Computed values

Q: What does r2SCAN with semicore states give for an O atom (bonded to 1 In, 1 Ga and 1 Zn at 1.82 to 2.08 Å) in InGaZnO4 in a low-density amorphous state at 4.75 g/cm³ (defect-free, quenched sample 4) (remark: such values missed their lab check; a learned potential made the glass)?
A: The quadrupole coupling C_Q of ¹⁷O is 3.67 MHz.

Q: What does B2GP-PLYP-D3(BJ)//ωB97X-D3(BJ) give for the gas-phase dissociation GaMeCl → GaMe + Cl (remark: not checked against measurements)?
A: The bond dissociation energy at 0 K is 2.93 eV.